DFT results

compound  space group  theory  result
Mn3TiN3 (manganese titanium nitride)  P4/mmm  r²SCAN  ρ 5.92 g/cm³; E_compound − E_competing phases 7 meV per atom; cohesive energy per atom 5.07 eV atom⁻¹; total density of states (TDOS) at E_F 0.30 per eV per atom
Be5NiO4 (beryllium nickel oxide)  P-4m2  r²SCAN  ρ 3.74 g/cm³; E_compound − E_competing phases 243 meV per atom; cohesive energy per atom 5.73 eV atom⁻¹; total density of states (TDOS) at E_F 0.06 per eV per atom
TbIrH3  Cmcm  r²SCAN  ρ 11.58 g/cm³; E_compound − E_competing phases -70 meV per atom; total density of states (TDOS) at E_F 0.08 per eV per atom
As2 Cu1 O2 Y3  Pnma  r2SCAN+rVV10  ρ 5.79 g/cm³; E_compound − E_competing phases 30 meV per atom; cohesive energy per atom 6.00 eV atom⁻¹; total density of states (TDOS) at E_F 0.01 per eV per atom
MoAgSi2 (molybdenum silver silicide)  P4/nmm  r²SCAN  ρ 7.47 g/cm³; E_compound − E_competing phases 50 meV per atom; cohesive energy per atom 4.76 eV atom⁻¹; total density of states (TDOS) at E_F 0.17 per eV per atom
Sr-Ti-Ag compound SrTi3Ag5  P2_1/m  r²SCAN  ρ 7.30 g/cm³; E_compound − E_competing phases 137 meV per atom; cohesive energy per atom 3.35 eV atom⁻¹; total density of states (TDOS) at E_F 0.54 per eV per atom
BaCrS2 (barium chromium sulfide)  P4/nmm  r²SCAN  ρ 4.32 g/cm³; E_compound − E_competing phases 14 meV per atom; cohesive energy per atom 4.52 eV atom⁻¹
La-Hf-Mo compound LaHf4Mo2  Cmmm  r²SCAN  ρ 11.39 g/cm³; E_compound − E_competing phases 77 meV per atom; cohesive energy per atom 5.80 eV atom⁻¹; total density of states (TDOS) at E_F 0.97 per eV per atom